Ge(100)(2×1) with two H atoms per dimer (one on each Ge), etch step (*Ge)GeF3 + HF(g) → *GeH + GeF4(g) (HF breaking the last Ge-Ge back bond; once the site has reacted with 2 HF), 1.28 nm² cell
functional: r²SCAN+rVV10
Ge-F distance at the transition state (a bond that the reaction forms): 1.96 Å
Ge-H distance at the transition state (a bond that the reaction forms): 1.80 Å
scissile F–H bond length in the transition structure: 1.29 angstrom
scissile Ge–Ge bond length in the transition-state geometry: 2.80 angstrom
lower limit on the imaginary-mode frequency ν$_{i}$ at the saddle point: 1061 cm^-1